Simulation summary

* (10-10) Ba2SrSb2 surface (No. 164), t_film = 9.9 Å: TASK ionization potential 2.95 eV
* (100) Mg3La2Pd2 surface (No. 12), t_film = 9.6 Å: HSE06 computed band gap 0.00 eV
* (10-11) WMoRu6 surface (No. 164), t_film = 8.3 Å: LDA computed band gap 0.00 eV
* AuAg3 (No. 139), neutral missing Ag atom (site 1 of 2), 32 atoms/cell: mBEEF density of states within about 0.4 eV of the Fermi level 0.261 states/eV per atom
* L12 CrPt3, substitutional Zn impurity at the Pt site, 1 in every 24 substituted: HSE06 density of states within about 0.4 eV of the Fermi level 0.568 states/eV per atom, spin polarisation near the Fermi level 20.82 %, net spin moment of the cell 25.69 μB, largest spin moment on one atom 3.482 μB
* Sc2C (P-3m1), Ta substituting for Sc, 1 in 18: r2SCAN+SOC density of states within about 0.4 eV of the Fermi level 0.763 states/eV per atom
* Sr3Au2 (No. 148), substitutional In impurity at the Au site, 1 in every 12 substituted: HSE06 substitution energy 0.91 eV
* Ga8P2As5Sb (No. 6), substitutional Al impurity at the Ga site (site 5 of 8), 1 in every 16 substituted: PET-MAD-S 1.6 (machine-learned potential) substitution energy -0.33 eV
* (11-20) Cs3Rb3Bi2 surface (No. 156), t_film = 6.4 Å: r²SCAN ionization potential 1.82 eV
* RbLiZnS2 (I-4m2): HSE06 lattice constant a 5.664 Å, lattice constant b 5.664 Å, lattice constant c 13.69 Å, density 3.355 g/cm³, mean distance to the nearest neighbour 2.625 Å, mean distance from S to its 4 nearest neighbours 2.399 Å
* (11-20) Rb4PtAs2 surface (No. 166), t_film = 14.5 Å: AM05 work function 1.61 eV
* (010) Ga3NAsSb surface (No. 44), t_film = 3.9 Å: MS-PBEl (remark: doubtful: it includes the strain energy of another functional's geometry) surface energy 0.26 J/m²
* CoAlCl6, substitutional Rh impurity at the Co site in a sheet, 1 in every 4 substituted: HSE06 (remark: doubtful: it includes the strain energy of another functional's geometry) substitution energy -0.15 eV
* BaSbAs (P3m1), Ni substituting for As, 1 in 9: PET-OMat-S (machine-learned potential) substitution energy -0.04 eV
* La4PtSeS2 (No. 10): HSE06 density of states within about 0.4 eV of the Fermi level 0.490 states/eV per atom
* InGa5P2As4 (No. 8), neutral Ga antisite on the As site (site 2 of 4), 36-atom cell, μi = μi(pure element): r²SCAN defect formation energy 1.98 eV
* Zr5Sn3S (No. 193): N12 density of states within about 0.4 eV of the Fermi level 0.532 states/eV per atom
* MgIn2SnO6 (R3): r²SCAN elastic constant C44 73.89 GPa, Poisson's ratio (Hill average) 0.296, longitudinal speed of sound in a polycrystal 6.411 km/s, transverse speed of sound in a polycrystal 3.448 km/s, elastic Debye temperature 500.8 K
* Sr3Cu2Fe2As4 (No. 164), substitutional Eu impurity at the Sr site (next to 6 As and 6 Cu), 1 in every 9 substituted: PBEsol density of states within about 0.4 eV of the Fermi level 0.759 states/eV per atom, spin polarisation near the Fermi level 3.47 %, net spin moment of the cell 20.24 μB, largest spin moment on one atom 6.758 μB
* palladium tetrafluoride (No. 109), substitutional Ag impurity at the Pd site, 1 in every 8 substituted: HISS computed widest gap near the Fermi level 2.475 eV, computed gap between filled and empty levels 2.475 eV, net spin moment of the cell 1 μB, largest spin moment on one atom 0.355 μB
* Hf2IrAl3 (No. 194), substitutional Pt impurity at the Ir site, 1 in every 6 substituted: GAM substitution energy -0.09 eV
* In3Se4, neutral missing Se atom (6-fold site) in a sheet, 28 atoms/cell: SCAN+rVV10 density of states within about 0.4 eV of the Fermi level 0.140 states/eV per atom
* Zr3TaSi2 (No. 42), neutral missing Ta atom, 36-atom cell, μi = μi(pure element): r²SCAN defect formation energy 3.93 eV
* TiMnSb (P4/nmm), (100) surface, 10.2 Å film: PBEsol (remark: doubtful) work function 4.04 eV
* Rh6TiAl (No. 25): PBEsol volume 13.8 Å³ per atom
* MnFeAl2 (I-4m2), (100) surface, 7.2 Å film: PBEsol density of states within about 0.2 eV of the Fermi level 0.636 states/eV per atom, spin polarisation near the Fermi level -31.53 %, largest spin moment on one atom 3.462 μB
* delafossite YCuO2 (No. 166), substitutional Cd impurity at the Cu site, 1 in every 7 substituted: HSE06 (remark: doubtful: it includes the strain energy of another functional's geometry) substitution energy 1.61 eV
* rubidium triiodide (No. 62), substitutional Ca impurity at the Rb site, 1 in every 8 substituted: PET-OMat-S (machine-learned potential) (remark: doubtful: it relaxed to a cell whose proportions differ from the given one's by over 8%) substitution energy -0.83 eV
* (010) TaNbMoP3 surface (No. 38), t_film = 9.8 Å: r²SCAN (remark: doubtful: the cells may differ in a second way, such as a distortion that only some of them made, so their differences needn't come from the stated change) surface energy 2.53 J/m²
* Pt12AgZn3 (No. 123), neutral missing Pt atom (site 5 of 5), 32-atom cell, μi = μi(pure element): MACE-MPA-0 (machine-learned potential) defect formation energy 1.16 eV
* (100) tetragonal yttrium oxychloride surface (No. 129), t_film = 7.7 Å: LDA computed band gap 4.45 eV
* Pd3Au3Ag3In4Sn2 (No. 146): PET-OMat-S (machine-learned potential) (remark: doubtful: the cell and its end members may not have kept one structure) energy of mixing from PdAuAgSn2 and PdAuAgIn2 in the P3m1 structure -8.900 meV/atom